DFT results

crystal & space group & system & theory & remark & E_form [eV atom⁻¹] \\
\hline
HfRbCsF6 & P3m1 & - & GGA-PBEsol & doubtful: it includes the strain energy of another functional's geometry & -3.4 \\
Au3AsS3 & R3c & - & SevenNet-l3i5 (machine-learned potential) & - & -0.1 \\
GaAlInP3 & P3m1 & - & r2SCAN+D3(BJ)-ATM & - & -0.5 \\
CdCa3C4O12 & P-1 & - & r²SCAN & - & -2.2 \\
AlScO3 & R-3 & - & r²SCAN & - & -3.6 \\
V2Ti3Si3 & P63/mcm & - & r²SCAN & - & -0.8 \\
PtGe2 & Pnnm & - & PET-OMat-S (machine-learned potential) & - & -0.3 \\
BiSb3Te3Se3 & - & 2D slab & PET-OMat-S+D3(BJ) (machine-learned potential) & - & -0.1 \\
W4Mo & R-3m & - & PET-OMat-S (machine-learned potential) & - & 0.0 \\
CoMnGe2 & P6/mmm & - & MACE-MPA-0 (machine-learned potential) & - & -0.2 \\
Hf2MgO5 & Cmcm & - & GGA-PBE & doubtful: it includes the strain energy of another functional's geometry & -3.3 \\
SnSSe & P21/m & - & PBE+D3(BJ) & - & -0.5 \\
ordered Mg0.5Cd0.5Te & R3m & - & r2SCAN+rVV10 & doubtful: it includes the strain energy of another functional's geometry & -0.8 \\
Ga3P2N & Cc & - & PBE+D3(BJ) & doubtful: it includes the strain energy of another functional's geometry & -0.3 \\
ordered Sc0.8In0.2N & R-3m & - & GGA-PBE & - & -1.4 \\
Li6Sb2Se3S3 & P1 & - & LAK & doubtful: it includes the strain energy of another functional's geometry & -1.0 \\
MnW3 & Fm-3m & - & SevenNet-0 (machine-learned potential) & - & 0.0 \\
In2CS & R3m & - & DFT-LDA & doubtful: it includes the strain energy of another functional's geometry & 0.2 \\
SnAsSe3 & R-3 & 2D slab, 1-layer slab & PET-MAD-S 1.6 (machine-learned potential) & doubtful: it includes the strain energy of another functional's geometry & -0.1 \\
Sr2SbVO6 & Pm & - & revPBE & - & -2.3 \\
ordered Ge0.5Si0.5O2 & C2221 & - & PBE+D3 & doubtful: it includes the strain energy of another functional's geometry & -2.0 \\
AgNa5K2Se4 & Cm & - & SevenNet-0 (machine-learned potential) & - & -1.0 \\
ScInN2 & C2/m & - & GGA-PBEsol & - & -0.9 \\
MoCo6Si6 & P6/mmm & - & r²SCAN & doubtful: it includes the strain energy of another functional's geometry & -0.4 \\
Zn3MgCoO5 & Imm2 & - & GGA-PBE & - & -1.4 \\
SnZn4GeSi2N8 & P1 & - & DFT-LDA & doubtful: it includes the strain energy of another functional's geometry & -0.7 \\
Ti8Mn4Be3Os & Pm-3m & - & GGA-PBE & - & -0.3 \\
TaTi2ZrSi8 & Pmm2 & - & r²SCAN & - & -0.5 \\
Cu6TeS2Se3 & P3m1 & - & MACE-MPA-0 (machine-learned potential) & - & -0.1 \\
ZrTiNTe2 & R3m & 2D slab, 1-layer slab & PBE+D3(BJ) & - & -1.0 \\
YSi2TaO8 & I-4 & - & SevenNet-0 (machine-learned potential) & - & -2.9 \\
ordered AlP0.75As0.25 & Cm & - & GGA-PBEsol & - & -0.5 \\